Computed values

crystal  system  theory  remark  quadrupole coupling C_Q of ⁷¹Ga [MHz]
reduced-density amorphous InGaZnO₄ (ρ = 4.75 g cm⁻³)  Ga atom (bonded to 4 O; 3.51 Å from the defect) at an O vacancy (charge 0; the missing O was bonded to 2 Ga and 1 Zn; nearest metals Zn at 1.3 Å, Ga at 1.6 Å, Ga at 1.7 Å, Ga at 3.5 Å and In at 3.8 Å)  HSE06 on r²SCAN geometries  such values missed their lab check; a learned potential made the glass; the sign means little, as η is near 1  12.0
amorphous Ga2O3  Ga atom (bonded to 4 O at 1.84 to 1.90 Å), defect-free, quenched sample 1  HSE06 on r²SCAN geometries  such values missed their lab check; a learned potential made the glass  16.1